DFT results

La2Ni3IrSi4 (P4mm), 193Ir Mössbauer spectrum; r2SCAN; quadrupole splitting (QS) at the Ir site: -0.75 mm/s; electric field gradient Vzz at Ir: -4.85 ×10²¹ V/m²; Ir-site field-gradient asymmetry parameter: 0.00
Y₃IrPtIn₃ (P6̄), iridium-193 Mössbauer spectra; r2SCAN; quadrupole splitting (QS) at the Ir site: 5.14 mm/s; electric field gradient Vzz at Ir: 33.3 ×10²¹ V/m²; Ir-site field-gradient asymmetry parameter: 0.00